Computed values

Calculations on a substitutional tin impurity at the aluminum site in AlB2LuO6 (space group R-3, no. 148) (1 in 4) with vdW-DF2 yield a total magnetic moment per cell of 0.994 μB and a largest local spin magnetic moment μ_spin of 0.394 μB.
With rev-vdW-DF2+SOC, we obtain for a substitutional lanthanum impurity at the neptunium site in Al3Np (space group Pm-3m, no. 221) (1 in 8) (remark: doubtful: the moment doesn't fit the electron count, so bands are partly filled on this k-mesh) a total magnetic moment per cell of 4.119 μB, a largest local spin magnetic moment μ_spin of 3.378 μB and a magnitude of the largest atomic orbital magnetic moment of 2.615 μB.
With GGA-PBEsol, we obtain for a neutral phosphorus vacancy (next to 1 Al, 2 Ga and 1 In) in AlGaInP3 (space group P2_1, no. 4) (24-atom cell) (remark: doubtful) a total magnetic moment per cell of 0.218 μB and a largest local spin magnetic moment μ_spin of 0.019 μB.
With GGA-PBEsol, we obtain for a substitutional manganese impurity at the tantalum site in O6Ta2Zn (space group P4_2/mnm, no. 136) (1 in 8) a total magnetic moment per cell of 2.075 μB and a largest local spin magnetic moment μ_spin of 2.153 μB.
With r²SCAN, we obtain for a neutral interstitial copper atom in AgCl6CsSn (space group P312, no. 149) (27-atom cell) a total magnetic moment per cell of 1 μB and a largest local spin magnetic moment μ_spin of 0.268 μB.
With r²SCAN, we obtain for a substitutional phosphorus impurity at the sulfur site in BaIn2S2Se2 (space group Cccm, no. 66) (1 in 8) a total magnetic moment per cell of 1 μB and a largest local spin magnetic moment μ_spin of 0.518 μB.
Calculations on a substitutional cobalt impurity at the zinc site (site 2 of 3) in O4SiZn2-V (1 in 8) with DFT-LDA yield a total magnetic moment per cell of 3 μB and a largest local spin magnetic moment μ_spin of 2.497 μB.
Calculations on Zr substituting for La in LaCoH6 (space group R-3m) (1 in 4) with GGA-PBEsol (remark: doubtful) yield a total magnetic moment per cell of 0.333 μB and a largest local spin magnetic moment μ_spin of 0.064 μB.
Calculations on a substitutional iron impurity at the mercury site in zinc-blende HgSe (1 in 27) with HSE yield a total magnetic moment per cell of 4 μB and a largest local spin magnetic moment μ_spin of 3.813 μB.
Calculations on a neutral tantalum-on-manganese antisite (6-fold site) in InMn2O6Ta (space group R3, no. 146) (40-atom cell) with r²SCAN (remark: doubtful: the moment doesn't fit the electron count, so bands are partly filled on this k-mesh) yield a total magnetic moment per cell of 4.159 μB and a largest local spin magnetic moment μ_spin of 4.278 μB.
With mBEEF, we obtain for a substitutional silicon impurity at the aluminum site (next to 2 As and 2 P) in ordered In0.25Al0.75P0.5As0.5 (space group P-4m2, no. 115) (1 in 12) (remark: doubtful) a total magnetic moment per cell of 0.471 μB and a largest local spin magnetic moment μ_spin of 0.056 μB.
With EV93, we obtain for a neutral Ni vacancy in MnNiF6 (space group R-3) (32-atom cell) (remark: doubtful: the moment doesn't fit the electron count, so bands are partly filled on this k-mesh) a total magnetic moment per cell of 17.41 μB and a largest local spin magnetic moment μ_spin of 2.841 μB.
Calculations on a neutral cobalt-on-rhodium antisite in Co3MoRh3Ta (space group P-6m2, no. 187) (24-atom cell) with HSE (remark: doubtful) yield a total magnetic moment per cell of 15.97 μB.
With r²SCAN, we obtain for Lu substituting for Sc in ScCu2O4 (space group C2/c) (1 in 4) a total magnetic moment per cell of 3.998 μB.
With PBEsol+D3(BJ), we obtain for a substitutional oxygen impurity at the nitrogen site (3-fold site) in N6Sr (space group Fddd, no. 70) (1 in 36) a total magnetic moment per cell of 1 μB and a largest local spin magnetic moment μ_spin of 0.360 μB.
Calculations on a neutral Fe vacancy in CaFeO2Cl (space group C2/m) (30-atom cell) with r²SCAN (remark: not the ground state) yield a total magnetic moment per cell of 22 μB and a largest local spin magnetic moment μ_spin of 3.705 μB.